DFT results

Crystal; Case; Functional; Remark; Result
wurtzite AlN:In with 16.7% cation substitution and In columns running along the c axis; σ = 0, Al40In8N48 cell, uniform +P → layered hexagonal → −P switching; r²SCAN+rVV10; not checked against measurements; "energy barrier to polarisation reversal, ΔEb 329.1 meV per formula unit; total energy change on polarization reversal with the dopant configuration frozen 0.0 meV per formula unit; spontaneous polarisation along c, taken as half the switched charge 129.3 μC cm⁻²"
HfO2 (polar orthorhombic Pca2₁) doped with Al on 6.25% of the cation sublattice and charge-balanced by vacancies on 1.56% of O sites; (001) layer, +2% biaxial strain, one quasi-random Hf30Al2O63 structure, lowest polarization-inversion path found with no constraint on the path, 32 formula units; DFT (PBEsol); "not checked against measurements; the path passes a structure below both polar states; its saddle is one of uniform reversal"; energy barrier to polarisation reversal, ΔEb 29.3 meV per formula unit
lutetium-doped wurtzite GaN (8.33% of cation sites); film orientation (0001), biaxial strain -3%, one Ga44Lu4N48 SQS, switching path: uniform, via layered hexagonal; DFT-LDA; not checked against measurements; "energy barrier to polarisation reversal, ΔEb 639.3 meV per formula unit; total energy change on polarization reversal with the dopant configuration frozen 0.0 meV per formula unit; spontaneous polarisation along c, taken as half the switched charge 144.8 μC cm⁻²"
ZrO2 (polar orthorhombic Pca2₁) doped with Sc on 6.25% of the cation sublattice and charge-balanced by vacancies on 1.56% of O sites; Zr30Sc2O63 SQS (one configuration), (001) film strained biaxially by -2%, collective polarization reversal with role reversal of polar and spacer layers; DFT-LDA; not checked against measurements; "energy barrier to polarisation reversal, ΔEb 32.4 meV per formula unit; total energy change on polarization reversal with the dopant configuration frozen 18.4 meV per formula unit; spontaneous polarisation along c, taken as half the switched charge 56.0 μC cm⁻²"